We ran hybrid DFT (HSE06) on a neutral Pd vacancy (8-fold site) in PtPd3In4 in R-3m (32-atom cell, from the pure elements) (remark: doubtful: it includes the strain energy of another functional's geometry) and found that its formation enthalpy is 1.44 eV. We ran hybrid DFT (HSE06) on neutral Ag on the Se site (Ag_Se) (3-fold site) in a sheet of AgBSe2 (32-atom supercell, referenced to the pure elements) (remark: doubtful: it includes the strain energy of another functional's geometry) and found that its formation enthalpy is 2.71 eV.